Simulation summary

A (010) film of TiMo3 (about 9 Å thick ({110} on the underlying cubic axes), with Al for the outermost Ti) was studied in PBEsol, where its nearest-neighbor distance averaged over all atoms equals 2.614 Å, its vertical distance between the top and bottom atoms equals 6.561 Å and its nearest-neighbor distance between a substituted site and the rest of the film equals 2.709 Å.
Within LDA, the neutral Rh vacancy (VRh) in SrRh2SiGe [#107] (25 atoms per supercell, pure elements as reference) (remark: doubtful: it includes the strain energy of another functional's geometry) is found to have an E_form of 2.39 eV.
The neutral W vacancy (VW) (next to 4 Ta and 4 W) in Ta2W3 [#166] (supercell of 35 atoms) was studied in LDA, where its DOS within ~0.4 eV of E_F equals 0.583 states/eV per atom.
In the lab, undoped Mg3V2O8 (Cmce) shows an optical gap of 3.85 eV (fundamental absorption boundary, optical absorption). Hf substituting for V in Mg3V2O8 [Cmce] (1 in 4) was studied in optB86b-vdW+U, where its theoretical largest spacing between adjacent energy levels near the Fermi level equals 3.268 eV and its theoretical HOMO-LUMO energy gap ΔE_HL equals 0.000 eV.
Within PET-OMat-S (machine-learned potential), a neutral Mn antisite on the Ti site (MnTi) in Ti2WMn3 [#123] (24 atoms per supercell, pure elements as reference) is found to have an E_form of 0.86 eV.
Within HSE06, ordered Ta0.625Nb0.375Co [#8] is found to have a DOS within ~0.4 eV of E_F of 0.364 states/eV per atom.
Within HSE06, a (1 0 0)-oriented NbW2Mo4 surface [#107] (slab thickness = 6.3 Å) (remark: doubtful: the cells may differ in a second way, such as a distortion that only some of them made, so their differences needn't come from the stated change) is found to have an E_vac − E_F of 3.86 eV.
a (1 1 0)-oriented Sc3CoIn2 surface [#123] (slab thickness = 4.5 Å) was studied in r2SCAN, where its theoretical band gap equals 0.00 eV.
Within vdW-DF2, a (110) film of MnRhTe (with a thickness of about 11 Å, orientation given in the ordered crystal's own axes) is found to have a magnetic moment of 1.33 μB per atom.
Within LDA, Lu on the Ru site (LuRu) in orthorhombic RuB2 (site fraction 1/8) is found to have a DOS within ~0.4 eV of E_F of 0.291 states/eV per atom.
The neutral Te vacancy (VTe) (site 2 of 5) in ordered PdTe1.25S0.75 [#156] (supercell of 36 atoms) was studied in rVV10, where its DOS within ~0.4 eV of E_F equals 0.480 states/eV per atom.
a (1 1 0)-oriented Sc3CoZn2 surface [#123] (slab thickness = 9.0 Å) was studied in HISS (remark: doubtful: it includes the strain energy of another functional's geometry), where its E_surf equals 1.62 J/m2.
Within PBEsol, a neutral V vacancy in V3P [Pm-3n] (32-atom cell, V-rich) is found to have an E_form of 2.51 eV.
a (1 1 0)-oriented Ti2NiAu surface [#99] (slab thickness = 8.9 Å) was studied in HISS (remark: doubtful: it includes the strain energy of another functional's geometry), where its E_surf equals 1.71 J/m2.
Within r2SCAN, a neutral N interstitial defect (N_i) in Au2AgZn [#123] (supercell of 32 atoms) is found to have a DOS within ~0.4 eV of E_F of 0.230 states/eV per atom.
Hf on the Ta site (HfTa) (site 2 of 2) in Ta3Mo8 [#12] (site fraction 1/9) was studied in r2SCAN, where its DOS within ~0.4 eV of E_F equals 0.477 states/eV per atom.
P on the O site (PO) in AgAlO2 [#194] (site fraction 1/16) was studied in LDA (remark: doubtful: it includes the strain energy of another functional's geometry), where its substitutional energy equals 6.84 eV.
The neutral Y vacancy (VY) (site 2 of 3) in Y5Sc3Sb8 [#166] (32 atoms per supercell, pure elements as reference) was studied in r2SCAN, where its E_form equals 5.18 eV.
Within HSE06, Bi4Ta2O11 [P-1] is found to have a theoretical largest spacing between adjacent energy levels near the Fermi level of 4.114 eV and a theoretical HOMO-LUMO energy gap ΔE_HL of 4.114 eV.
Within HSE06, ordered Sr2Mo0.5W0.5O4 [#65] is found to have a theoretical band gap of 0.00 eV.
A (010) film of TiIr (t_film ≈ 8 Å, surface ∥ parent {110}_tet, Ni replacing the outermost Ir) was studied in r2SCAN, where its E_vac − E_F equals 4.06 eV.
Within HSE06, Ti5VC3 [Cmmm] is found to have a DOS within ~0.4 eV of E_F of 0.423 states/eV per atom.
Within HSE06, a (1 1 0)-oriented CaZn surface [#221] (slab thickness = 20.4 Å) is found to have a theoretical band gap of 0.00 eV.
Cl on the N site (ClN) in pyrite-type SiN2 (site fraction 1/16) was studied in GW (G₀W₀@HSE06), where its theoretical largest spacing between adjacent energy levels near the Fermi level equals 4.567 eV and its theoretical HOMO-LUMO energy gap ΔE_HL equals 4.567 eV.
Within vdW-DF2, L12 TiPt3 [#221] is found to have a DOS within ~0.4 eV of E_F of 0.827 states/eV per atom.
A sheet of ZrSeTe [#186] (3-layer slab) was studied in r2SCAN (remark: doubtful: the gap is so narrow that the bands may be crossed or inverted), where its theoretical band gap equals 0.05 eV.
Ir on the Co site (IrCo) in ScRu2CoGa4 [#166] (site fraction 1/4) was studied in HSE06, where its substitutional energy equals -1.10 eV.
Sc2SbS [#62] was studied in SCAN+rVV10 (remark: doubtful: it includes the strain energy of another functional's geometry), where its E_form equals -1.62 eV per atom.
A (100) film of NbPt (~9 Å thick) was studied in SCAN+rVV10, where its E_vac − E_F equals 4.91 eV.
Within HSE06, the neutral Cd vacancy (VCd) (next to 4 Se) in MgCd5S2Se4 [#146] (supercell of 24 atoms) (remark: doubtful: the moment doesn't fit the electron count, so bands are partly filled on this k-mesh) is found to have a theoretical largest spacing between adjacent energy levels near the Fermi level of 1.538 eV, a theoretical HOMO-LUMO energy gap ΔE_HL of 0.000 eV, a net spin magnetization integrated over the cell of 1 μ_B and a maximum spin magnetic moment on a single atom of 0.470 μ_B.
Within HSE03, the neutral Si vacancy (VSi) (8-fold site) in Sr3Si5 [#157] (supercell of 48 atoms) is found to have a DOS within ~0.4 eV of E_F of 0.265 states/eV per atom.
Within r2SCAN+rVV10, Ni substituting for Ga in Mn2CoGa [F-43m] (1 in 8) is found to have a DOS within ~0.4 eV of E_F of 0.551 states/eV per atom, a spin polarization ratio near the Fermi energy of -19.10 %, a net spin magnetization integrated over the cell of 65.4 μ_B and a maximum spin magnetic moment on a single atom of 3.636 μ_B.